DFT results

Q: What does DFT-PBEsol give for AuNi7PdAgSr2 (space group P-6m2, No. 187)?
A: The density of states N(E) averaged over approximately EF ± 0.4 eV is 1.173 states/eV per atom, the spin polarisation in the vicinity of the Fermi level is -37.44 %, the largest atomic spin magnetic moment is 0.442 μB and the excess enthalpy over a mechanical mixture of P-6m2 Sr2AgPdAu8 and P-6m2 Sr2AgPdNi8 is 14.09 meV per atom.

Task: estimate the DFT-PBEsol result for substitutional silicon on the aluminum site (next to 12 Al) in CuAl4 intermetallic (space group I4/mmm, No. 139) (1 of 20 replaced).
Answer: density of states N(E) averaged over approximately EF ± 0.4 eV 0.331 states/eV per atom

Q: What does DFT-PBEsol give for Hg substituting for Ag (site 1 of 2) in Ag3BiSe4 (space group I-42m) (1 in 12)?
A: The density of states N(E) averaged over approximately EF ± 0.4 eV is 0.542 states/eV per atom.

Task: estimate the DFT-PBEsol result for PbRh8Ge5Si2 (space group P1, No. 1) (near configuration).
Answer: density of states N(E) averaged over approximately EF ± 0.4 eV 0.417 states/eV per atom

Task: estimate the HISS result for a neutral vacant lanthanum site in CaLa2Pt2 intermetallic (space group P4/mbm, No. 127) (30-atom supercell).
Answer: density of states N(E) averaged over approximately EF ± 0.4 eV 0.572 states/eV per atom

Q: What does HISS give for a neutral vacant aluminum site in AlTi4SiN2 (space group P-6m2, No. 187) (32-atom supercell)?
A: The density of states N(E) averaged over approximately EF ± 0.4 eV is 0.378 states/eV per atom.

Q: What does hybrid DFT (HSE06) give for substitutional hafnium on the zirconium site (8-fold site) in Zr5Ge3N (space group P63/mcm, No. 193) (10% Hf substitution)?
A: The density of states N(E) averaged over approximately EF ± 0.4 eV is 0.347 states/eV per atom.

Task: estimate the DFT (r2SCAN) result for a neutral vacant lanthanum site in MgLa2YO (magnesium lanthanum yttrium oxide) (space group P4/mmm, No. 123) (30-atom supercell).
Answer: density of states N(E) averaged over approximately EF ± 0.4 eV 0.845 states/eV per atom